DFT results

FeB-type HfSi [Pnma], (001) surface, 7.8 Å film by rev-vdW-DF2 -> D(E) averaged from about 0.2 eV below to about 0.2 eV above EF 0.776 states/eV per atom